{"compound": "NH2/NH-terminated β-Si3N4(0001) with 6.0 NH2 nm⁻² and 6.0 NH nm⁻²", "system": "Hf atom (in C13H17HfO; bonded to O and 10 C, and to N of the surface) of the adsorbed product of the step N-H* + Hf(MeCp)2Me(OMe) → N-Hf(MeCp)2(OMe)* + CH4, θ = 0.67 nm⁻²", "method": "HSE06 ΔSCF on r2SCAN+rVV10 geometries", "remark": "not checked against measurements; the product may have lower forms; less sure for a transition metal in a compound", "core-level Hf 4f7/2 binding-energy shift (relative to Hf bonded to O and 11 C in gaseous Hf(MeCp)2Me(OMe)) [eV]": -0.52}
{"compound": "BaPd2P4", "space_group": "I4/mmm", "system": "r2SCAN-optimized geometry", "method": "PBEsol + Boltzmann transport with a constant relaxation time", "remark": "the same calculation in r2SCAN missed its lab check on Hall coefficients for a constant mean free path", "low-field Hall coefficient R0 for H ∥ a at T = 295 K [×10⁻¹⁰ m³/C]": 1.31, "initial slope dρ_H/dB of the ordinary Hall resistivity at 295 K for B ∥ c (negative if electron-like) [×10⁻¹⁰ m³/C]": 10.6, "ordinary RH at 295 K (low-field limit, directional average, negative if electron-like) [×10⁻¹⁰ m³/C]": 4.42}
{"compound": "non-crystalline In–Ga–Zn oxide with [In]:[Ga]:[Zn] = 1:4:1", "system": "O atom (bonded to 2 Ga and 1 Zn; 3.91 Å from the defect) at an O vacancy holding one H (charge -1; as H on metal; the missing O was bonded to 1 In and 2 Ga; nearest metals Ga at 1.4 Å, In at 1.9 Å, Ga at 2.1 Å, In at 3.4 Å and Ga at 3.5 Å)", "method": "r2SCAN", "remark": "not checked against measurements; a learned potential made the glass; metals trap two of the electrons, and in HSE06 such forms are almost never as stable as charge +1; without the cell's charged background, about 0.2 eV higher per unit of positive charge; with the core hole its sign may differ", "O 1s XPS binding energy shift (initial-state approximation) referenced to the mean of all O sites in the defect-free film [eV]": -0.09, "initial-state contribution to the O 1s binding energy shift, referenced to the same atom with no defect present [eV]": -0.14}
{"compound": "gas-phase reaction CH3CH2SH + Si(NH2)4 → NH3 + Si(NH2)3(SCH2CH3)", "system": "second reactant: a molecular model of an amino group; surface modeled: silicon nitride", "method": "transition-state theory with Eckart tunneling on PBE0-D3(BJ)//ωB97X-D3(BJ)", "remark": "not checked against measurements; part of the path wasn't followed, so the barrier may be higher", "log10 of the high-pressure-limit rate constant (cm³ molecule⁻¹ s⁻¹) at 100 °C": -24.6, "log10 of the high-pressure-limit rate constant (cm³ molecule⁻¹ s⁻¹) at 200 °C": -22.5, "log10 of the high-pressure-limit rate constant (cm³ molecule⁻¹ s⁻¹) at 300 °C": -21.2, "log10 of the high-pressure-limit rate constant (cm³ molecule⁻¹ s⁻¹) at 400 °C": -20.3}
{"compound": "cluster of 6 Al atoms on freestanding single-layer MoS2 with one S vacancy per 16 top-layer S sites", "system": "putative global minimum, unreacted with the surface", "method": "PBEsol", "remark": "the same calculation in r2SCAN+rVV10 missed its lab check", "formation energy per atom relative to the bulk metal [eV]": 0.85, "energy released per atom on forming the adsorbed cluster from free gas-phase atoms (positive if exothermic) [eV]": 2.96}
{"compound": "clean monoclinic HfO2(-111) surface", "system": "one impact of a neutral 25 eV H atom, incident along the normal, aimed at a point 0.1 Å from the highest Hf atom, on a line that passes 1.69 Å from O at the top and 0.10 Å from Hf 0.9 Å below the top, slab at 0 K, depths below the host's highest atom, negative above it", "method": "r2SCAN molecular dynamics", "remark": "one trajectory, not a mean", "kinetic energy of the target slab 5.7 fs into the simulation [eV]": 0.47, "kinetic energy of the target slab 6.6 fs into the simulation [eV]": 0.56, "kinetic energy of the target slab 7.6 fs into the simulation [eV]": 0.56, "kinetic energy of the target slab 8.5 fs into the simulation [eV]": 0.56, "kinetic energy of the target slab 9.4 fs into the simulation [eV]": 0.55, "kinetic energy of the target slab 49.6 fs into the simulation [eV]": 0.20}
{"compound": "LiTaO3", "space_group": "R3c", "system": "LiNbO3-type structure, in shear on (11-20) along [1-100], other stresses relaxed", "method": "PBEsol", "remark": "not checked against measurements; in r2SCAN an instability sets in before the peak", "γ_eng at τ_peak [%]": 17.5}
{"compound": "SiGe (space group F-43m) doped with Sb to 1.5×10²¹ cm⁻³ (6.25% substitution of Ge)", "system": "atomically ordered alloy, neutral dopants on a regular lattice, r2SCAN cell of the dopant-free crystal, SOC off", "method": "TASK on r2SCAN geometries", "remark": "not checked against measurements", "VBM energy of the doped crystal relative to the pristine VBM, after alignment at the host cores [eV]": -0.088, "unfolded spectral weight of the valence band maximum [%]": 99, "Sb share of the VB edge [%]": 4.9, "dopant-induced CB edge shift (host-core reference) [eV]": -0.145, "retained spectral weight at the conduction band minimum (CBM) [%]": 96, "Sb character at the bottom of the conduction band [%]": 8.0}